- hexagonal AgScGe [P6̄2m, hexagonal], DFT-r2SCAN optimised crystal structure: r2SCAN + SOC + Boltzmann transport with a constant mean free path (remark: not checked against measurements) transverse orbital magnetoresistance ratio averaged over three axes for field times mean free path of 100 T nm 2.9 %, transverse orbital magnetoresistance ratio averaged over three axes for field times mean free path of 1000 T nm 120 %, three-axis-averaged longitudinal orbital magnetoresistance at Bλ = 100 T·nm 1.0 %, three-axis-averaged longitudinal orbital magnetoresistance at Bλ = 1000 T·nm 22 %
- aluminum nitride (AlN), vanadium incorporated on the aluminum sublattice, defect charge +2, concentration 1e20 cm⁻³, carrier-phonon scattering not included: PBEsol (partly with r2SCAN force constants) + T-matrix and Boltzmann transport (remark: the same calculation in r2SCAN missed its lab check on dopants that give free carriers) mode-averaged phonon scattering rate at 2 THz due solely to defect-induced mass disorder 0.12 ns⁻¹, mode-averaged phonon scattering rate at 3 THz due solely to defect-induced mass disorder 0.70 ns⁻¹, mode-averaged phonon scattering rate at 4 THz due solely to defect-induced mass disorder 2.9 ns⁻¹, mode-averaged phonon scattering rate at 6 THz due solely to defect-induced mass disorder 43 ns⁻¹, mode-averaged phonon scattering rate at 8 THz due solely to defect-induced mass disorder 40 ns⁻¹, mode-averaged phonon scattering rate at 12 THz due solely to defect-induced mass disorder 32 ns⁻¹
- monoclinic (P21/c) HfO2 with In on 6.25% of the cation sites and compensating vacancies on 1.56% of the O sites, clamped to the polar phase's (111) plane at -2% biaxial strain, in its own lowest orientation, one quasi-random Hf30In2O63 cell: LDA (remark: not checked against measurements; the monoclinic phase is strongly distorted) mean static dielectric constant at fixed strain 20.5, clamped out-of-plane static permittivity, long axis ≈55° and twofold axis ≈55° from the film normal, normal within its acute angle 20.0, orientationally averaged ε_∞ 4.94, lowest principal static dielectric constant at constant strain 15.2, middle eigenvalue of the static dielectric tensor at fixed strain 19.9, ε_max^S (static, largest principal value) 26.3
- In-Ga-Zn oxide (amorphous, 2:1:1 metal atomic ratio), In atom (bonded to 6 O; 3.41 Å from the defect) at interstitial H (charge -1; as H on metal; nearest metals Zn at 1.6 Å, In at 2.1 Å, Ga at 2.7 Å, Zn at 2.8 Å and In at 3.2 Å): LAK on r2SCAN geometries (remark: such values missed their lab check, which had only other elements; a learned potential made the glass; usually not the lowest form at this charge) ¹¹⁵In NMR quadrupolar coupling parameter C_Q 325 MHz
- rutile modification of TiO₂, (101) film strained 25% of the way to the lattice of RhO2, space group P21/c, the ideal rutile cell's axes: PBEsol on r2SCAN+rVV10 geometries (remark: this method missed its lab check) optical dielectric constant ε_opt (E ∥ a) 7.45, high-frequency relative permittivity ε_∞ in the b direction 7.40, electronic (ion-clamped) permittivity along c 8.83
- orthorhombic disilicon dinitride oxide (Si₂N₂O) [Cmc2₁, orthorhombic], pair made of a hydrogen interstitial defect and phosphorus incorporated on the silicon sublattice, charge -2, C1 symmetry, local vibrational mode: the highest of 2, mainly a stretch of N-H: r2SCAN (remark: may depend on the cell's size and k-points; rough, as the stretch pulls hard on its neighbours) harm. freq. 2557 cm^-1, harmonic frequency with the defect's H replaced by D 1892 cm^-1, harmonic frequency ω with nitrogen-15 substituted for one nitrogen-14 atom at a distance of 1.07 Å from the defect's hydrogen 2550 cm^-1
- ligand-exchange pathway from SiBr₄ + AlH₃ to SiHBr₃ + AlH₂Br in the gas phase: transition-state theory with Eckart tunneling on ωB97M-V//ωB97X-D3(BJ) (remark: not checked against measurements; overstated, as the saddle lies below the reactants) log10 of the bimolecular rate constant in cm³/(molecule·s) at 100 °C (high-pressure limit) -14.7, log10 of the bimolecular rate constant in cm³/(molecule·s) at 200 °C (high-pressure limit) -14.4, log10 of the bimolecular rate constant in cm³/(molecule·s) at 300 °C (high-pressure limit) -14.2, log10 of the bimolecular rate constant in cm³/(molecule·s) at 400 °C (high-pressure limit) -14.0
- amorphous Zr2Al2O7: r2SCAN+rVV10 (remark: a learned potential made the glass) ρ 4.74 g/cm^3